Calculated properties

Task: estimate the r2SCAN meta-GGA result for the Sc-Pd-Ga compound Sc₂Pd₃Ga in #164.
Answer: bulk elastic modulus 132 GPa

Q: What does r2SCAN meta-GGA give for the Mg-Ag-Sn compound MgAg₆Sn in #123?
A: The bulk elastic modulus is 89 GPa.

Q: What does r2SCAN meta-GGA give for the Ti-Nb-Ir compound Ti₄NbIr in #12?
A: The bulk elastic modulus is 155 GPa.

Q: What does r2SCAN meta-GGA give for Tm2Ti2O7 in Fd-3m?
A: The bulk elastic modulus is 212 GPa.

Task: estimate the r2SCAN meta-GGA result for the tantalum vanadium sulfide Ta₃VS₆ in #182.
Answer: bulk elastic modulus 102 GPa

Q: What does r²SCAN+U give for the strontium iron hafnium oxide Sr₂FeHfO₆ in #123?
A: The bulk elastic modulus is 167 GPa.

Task: estimate the r2SCAN meta-GGA result for the Mg-Rh-Sn compound Mg₂RhSn₂ in #12.
Answer: bulk elastic modulus 63 GPa

Q: What does r²SCAN+U give for LiMn(SO₄)(OH) (lithium manganese hydroxysulfate) in #14?
A: The bulk elastic modulus is 50 GPa.

Task: estimate the r²SCAN+rVV10 result for the yttrium magnesium telluride Y₆MgTe₈ in #225.
Answer: bulk elastic modulus 59 GPa

Task: estimate the r2SCAN meta-GGA result for the Sc-Rh-Al compound Sc₂RhAl in #123.
Answer: bulk elastic modulus 105 GPa

Q: What does r2SCAN meta-GGA give for the Ni-V-Al compound Ni₂VAl in #225?
A: The bulk elastic modulus is 201 GPa.

Task: estimate the r2SCAN meta-GGA result for the Ca-Y-Pd compound Ca₂YPd₃ in #65.
Answer: bulk elastic modulus 66 GPa